- NaBiF4 (R-3m, No. 166): RPBE V/N 16.6 Å^3/atom
- BiSb3S6 (Cm, No. 8): PBE+D3(BJ) me* 0.21 m0